DFT results

1. Zr₂PdZn₂ (P4/mbm, tetragonal), (100) facet, 10.0 Å slab: vdW-DF-C09 (remark: doubtful: it includes the strain energy of another functional's geometry) E_surf 2.13 J/m²
2. ordered HfSb₀.₂₅As₀.₂₅P₀.₅ (P6̄m2, hexagonal), (112̄0) facet, 9.3 Å slab: r²SCAN vacuum work function 4.01 eV
3. Nb₆Mn₅Ru (Immm, orthorhombic), (001) facet, 19.4 Å slab: HSE DOS within ~0.2 eV of E_F 0.359 states/eV per atom
4. CsClF6 (R-3), neutral F interstitial, 24-atom cell, from the pure elements: r²SCAN formation energy 0.51 eV
5. Mg₂NiAg (P4/mmm, tetragonal), (110) facet, 19.5 Å slab: GGA-PBEsol DOS within ~0.2 eV of E_F 0.445 states/eV per atom
6. petedunnite (CaZnSi₂O₆) (C2/c, monoclinic), gallium substitutional on silicon (Ga_Si), on 1 of 8 sublattice sites: RS-DDH calculated maximum gap around the Fermi energy 4.833 eV, calculated ε(lowest unoccupied) − ε(highest occupied) 2.298 eV, net spin magnetization integrated over the cell 1 μB, largest on-site spin moment 0.674 μB
7. Co₂Pt₃Ni (P3̄m1, trigonal), (0001) facet, 19.3 Å slab: r2SCAN+rVV10 DOS within ~0.2 eV of E_F 0.865 states/eV per atom, degree of spin polarisation around E_F -63.93 %, largest on-site spin moment 2.145 μB
8. Y₂ScIrGa₃Ge₂ (Amm2, orthorhombic): GGA-PBEsol bulk modulus B 106 GPa
9. TlCdAsBr₆ (P312, trigonal), (112̄0) facet, 10.4 Å slab: HISS+SOC valence band maximum below the vacuum level 7.43 eV
10. YScSe₂ (R3m, rhombohedral), (112̄0) facet, 3.8 Å slab: BEEF-vdW DOS within ~0.2 eV of E_F 0.896 states/eV per atom
11. Ga2TeS (Cm), Zn substituting for Ga (site 1 of 6), 1 in 18: r2SCAN+D3(BJ) (remark: doubtful) net spin magnetization integrated over the cell 0.500 μB, largest on-site spin moment 0.074 μB
12. BaRu₂As₂, thin film exposing the (101) face, thickness ≈ 8 Å, indices referred to the ordered cell, Bi substituted for the outermost As: GGA-PBEsol average nearest-neighbor distance 2.617 Å, vertical height h between the lowest and highest atoms 7.577 Å, distance from a substituted site to the nearest host atom in the film 2.641 Å